DFT results

According to GGA-PBEsol, a single Zr adatom at a B-type step on Zr(0001) has a total-energy difference, adatom at the base of the step minus adatom on the terrace of -1.215 eV.
According to HSE06, interstitial In near the a-HfO$_2$/a-In$_3$GaZn$_2$O$_8$ interface (2.3 Å into the amorphous In3GaZn2O8 from interface 1, bonded to 5 O at charge +3, bonded to 1 In + 4 O at charge +1) (remark: one site in one model; shallow levels aren't counted; includes a wider rearrangement of the stack) has a most stable charge state over the full E$_F$ range of the a-In$_3$GaZn$_2$O$_8$ bandgap of 3 e.
At the HSE06-D3(BJ)//r²SCAN+rVV10 level, the reaction GeH3SiH3(g) + H* → GeH3* + SiH4(g) (exchange with a surface group; the molecule's Ge atom gives one of its own H atoms to the leaving group, and takes the surface's) at a surface Si atom on Si(110):H (simulation box cross-sectional area: 1.25 nm2) (remark: not checked against measurements) shows an adsorption energy E$_{ads}$ of the reactant (negative = exothermic) of -0.34 eV, a net energy change from isolated reactants to isolated products of -0.31 eV, an E(adsorbed products before desorption) − E(separated reactants) of -0.54 eV and a volatile by-product desorption energy of 0.22 eV.
According to harmonic transition-state theory on rev-vdW-DF2, *HCHO → *HCO + *H on Ni$_2$Al$_3$(10$\bar{1}$1) (Al-terminated) (remark: this method missed its lab check on barriers; the barrier may be too low, as DFT didn't follow the whole path) has a log10 of the forward rate constant in s⁻¹ at 200 °C of 5.3, a log10 of the forward rate constant in s⁻¹ at 300 °C of 6.7, a log10 of the forward rate constant in s⁻¹ at 400 °C of 7.7, a log10(k$_{rev}$/s⁻¹) at 300 °C, per site at unit coverages of 3.5 and a log10 of the fraction of gas-phase collisions with the surface that lead to reaction at 300 °C of 0.0.
According to r²SCAN with HSE06 band edges, B replacing Ta (B$_{Ta}$) in Aurivillius-phase SrBi$_2$Ta$_2$O$_9$ in #36 (remark: a charge may not be stable; the host's gap is unsure; the carriers probably lie mostly on the host's atoms) has a charge-state transition level (+3/+2) referenced to the VBM of 0.94 eV, a charge-state transition level (+3/+2) under the CBM of 2.83 eV, a charge-state transition level (+2/+1) referenced to the VBM of 1.17 eV and a charge-state transition level (+2/+1) under the CBM of 2.60 eV.
According to DD-PBE0 on HSE06 geometries, Zr replacing Si next to Sn replacing Si (Zr$_{Si}$–Sn$_{Si}$) in α-quartz SiO$_2$ (charge +1, spin 1/2, about C1 symmetry, nucleus: Sn with 4 O at 1.90 to 2.01 Å, part of the defect, 2.01 Å from the atom with the most spin) has an integrated spin magnetization in the atom's Voronoi volume of -0.009 electrons.
At the r²SCAN level, manganese substituted for silicon at the (113) twin boundary in C54-structured TiSi$_2$ (on the Si site 2.1 Å from the boundary plane, 1 solute atom per 0.72 nm², a < b < c setting) (remark: not checked against measurements) shows a segregation energy from substitutional solution in the TiSi$_2$ bulk (negative when the solute is bound) of -0.65 eV.
According to GGA-PBEsol, anion-substituted WZ ZnO ([S] = 8.33% of anions) (Zn$_{48}$O$_{44}$S$_4$ supercell, cell shape and volume relaxed to zero stress) (remark: not checked against measurements) has a basal-plane static dielectric constant at fixed strain of 10.10 and a static relative permittivity ε$_r$ along c at constant strain of 11.13.
According to HISS + transition-state theory with r²SCAN prefactors, interstitial H in amorphous In-Ga-Zn oxide (In:Ga:Zn = 2:1:2) (161-atom sample no. 5) (remark: a learned potential made the glass; the activation energy is too high, to judge by measurements) has a common logarithm of the pre-exponential diffusion constant D₀ in cm² s⁻¹, charge state +1, 100 to 400 °C of -1.3.
At the transition-state theory on rev-vdW-DF2//r²SCAN+rVV10 level, the reaction O-H* + O-InMe2* → (O)2InMe* + CH4 (later ligand exchange; following O-H* + InMe3 → O-InMe2* + CH4; the grafted In is bonded to two O of the surface) on hydroxylated HfO$_2$(001) of the monoclinic phase, with 7.6 bridging OH groups per nm² (simulation box cross-sectional area: 1.06 nm2) (remark: r2SCAN+rVV10 missed its lab check on barriers) shows a log10 of the barrier-crossing rate constant (k in s⁻¹) at 100 °C of 0.8, a log10 of the barrier-crossing rate constant (k in s⁻¹) at 200 °C of 3.6, a log10 of the barrier-crossing rate constant (k in s⁻¹) at 300 °C of 5.4 and a log10 of the barrier-crossing rate constant (k in s⁻¹) at 400 °C of 6.7.
At the r²SCAN level, an O atom (bonded to 1 In and 2 Ga at 1.94 to 2.19 Å) in amorphous In-Ga oxide (In:Ga = 1:2) (defect-free, quenched sample 3) (remark: such values missed their lab check; a learned potential made the glass) shows a ¹⁷O quadrupole coupling C_Q (eQV_zz/h) of 2.98 MHz and a quadrupolar asymmetry of 0.84.
According to HISS, H in an interstitial position next to Fe replacing Ga (H$_{i}$–Fe$_{Ga}$) in GaN (spin magnetic moments of 5 and 4 μB in charge states +1 and 0, respectively, metastable in charge state 0) has a ΔQ (+1/0) of 2.81 amu^½ Å and a maximum ionic displacement between the +1 and 0 charge states of 0.30 angstrom.